At the DFT-PBEsol level, Sn substituting for Ge (SnGe) (site 1 of 4) in Ge₄MoNb (Pmc2₁) (with 12.5% tin) shows an average DOS within approximately ±0.4 eV of the Fermi level of 0.395 states/eV per atom.
According to DFT-PBEsol, a neutral Sr-site vacancy (VSr) in C15 Pd₂Sr (supercell of 24 atoms) has an average DOS within approximately ±0.4 eV of the Fermi level of 0.435 states/eV per atom.
According to DFT-PBEsol, B₂CrMn (Amm2) has an average DOS within approximately ±0.4 eV of the Fermi level of 0.747 states/eV per atom, a spin polarization P close to the Fermi level of 23.72 % and a largest local spin magnetic moment μ_spin of 1.551 Bohr magnetons.
According to PBE+D3(BJ), TaW2MoSe8 (Pmm2) has an average DOS within approximately ±0.4 eV of the Fermi level of 0.258 states/eV per atom.
According to DFT-PBEsol, Al₃Hf (Fmmm) (remark: doubtful: it relaxed to a cell whose proportions differ from the given one's by over 8%) has an average DOS within approximately ±0.4 eV of the Fermi level of 0.300 states/eV per atom.
According to DFT-PBEsol, NTi (I4/mmm) (with -4.5% equibiaxial strain applied parallel to (001)) has an average DOS within approximately ±0.4 eV of the Fermi level of 0.352 states/eV per atom.
At the DFT-PBEsol level, Cd substituting for Al in NiAl2 (P-3m1) (5.56% Cd) shows an average DOS within approximately ±0.4 eV of the Fermi level of 0.438 states/eV per atom.
According to DFT-PBEsol, Ru substituting for Ir (RuIr) in Cr₃Ir (Pm3̄n) (with 25% ruthenium) has an average DOS within approximately ±0.4 eV of the Fermi level of 1.349 states/eV per atom.
According to DFT-PBEsol, Ag₄CuMg₃ (C222) has an average DOS within approximately ±0.4 eV of the Fermi level of 0.289 states/eV per atom and a Mg₃Cu₅–Mg₃Ag₅ mixing energy (C222 endmembers as reference) of 13.90 meV/atom.
According to DFT-PBEsol, V substituting for Ta in Ta (Im-3m) (1 in 32) has an average DOS within approximately ±0.4 eV of the Fermi level of 1.278 states/eV per atom.
At the DFT-PBE level, Fe₂KS₃ (Cmcm) (remark: doubtful) shows an average DOS within approximately ±0.4 eV of the Fermi level of 0.596 states/eV per atom.
According to LAK, C substituting for N (next to 4 Hf and 2 Ti) in Hf2Ti2VN5 (I4mm) (20% C) has an average DOS within approximately ±0.4 eV of the Fermi level of 0.482 states/eV per atom.
At the SCAN level, N substituting for C (NC) in C₂Cu₂MgZr (P4/mmm) (with 25% nitrogen) shows an average DOS within approximately ±0.4 eV of the Fermi level of 0.390 states/eV per atom.
According to DFT (r2SCAN), Fe substituting for Pd (FePd) in LiPd₂Sn (Fm3̄m) (site fraction 1/16) has an average DOS within approximately ±0.4 eV of the Fermi level of 0.394 states/eV per atom, a spin polarization P close to the Fermi level of -5.18 %, a net μ_spin per cell of 1.97 Bohr magnetons and a largest local spin magnetic moment μ_spin of 2.574 Bohr magnetons.
At the DFT-PBEsol level, C₄NbTa₃ (P6̄m2) (remark: doubtful) shows an average DOS within approximately ±0.4 eV of the Fermi level of 0.394 states/eV per atom.
Experiment gives AlMn2V (Fm-3m) an ordered moment of 1.5 μB (L21, for Mn, 298 K, neutron powder diffraction). At the PW91 level, full-Heusler AlMn₂V (remark: doubtful) shows an average DOS within approximately ±0.4 eV of the Fermi level of 0.727 states/eV per atom and a largest local spin magnetic moment μ_spin of 1.279 Bohr magnetons.
According to DFT-PBE, Ag substituting for Au (AgAu) (site 2 of 3) in Au₅Pt₆Zn (P6̄m2) (with 20% silver) has an average DOS within approximately ±0.4 eV of the Fermi level of 0.493 states/eV per atom.
According to PBE+D3(BJ), a neutral S-site vacancy (VS) (next to 3 Sn) in ReS₄Sn (P6̄m2) (supercell of 24 atoms) has an average DOS within approximately ±0.4 eV of the Fermi level of 0.493 states/eV per atom.
According to DFT-PBE, a neutral Mn vacancy in La2MnFeSi2 (P-4m2) (24-atom cell) has an average DOS within approximately ±0.4 eV of the Fermi level of 0.914 states/eV per atom, a spin polarization P close to the Fermi level of -25.67 %, a net μ_spin per cell of 6.539 Bohr magnetons and a largest local spin magnetic moment μ_spin of 2.429 Bohr magnetons.
At the DFT-PBEsol level, Cu substituting for Fe (CuFe) in Al₉BaFe₂ (P6/mmm) (with 25% copper) shows an average DOS within approximately ±0.4 eV of the Fermi level of 0.327 states/eV per atom.
At the DFT (r2SCAN) level, neutral interstitial Cu (Cuᵢ) in S₄VW (P6̄m2) (supercell of 24 atoms) (remark: doubtful) shows an average DOS within approximately ±0.4 eV of the Fermi level of 0.288 states/eV per atom.
According to DFT (LDA), a neutral native W interstitial (Wᵢ) in NbS₄W (P6̄m2) (supercell of 24 atoms) has an average DOS within approximately ±0.4 eV of the Fermi level of 0.315 states/eV per atom.
At the optB88-vdW level, AlCo (R3̄m) shows an average DOS within approximately ±0.4 eV of the Fermi level of 0.944 states/eV per atom, a spin polarization P close to the Fermi level of -20.56 % and a largest local spin magnetic moment μ_spin of 0.506 Bohr magnetons.
At the DFT-PBEsol level, a neutral Zr-on-Hf antisite in Hf3ZrNb4N8 (P-6m2) (32-atom cell) shows an average DOS within approximately ±0.4 eV of the Fermi level of 0.361 states/eV per atom.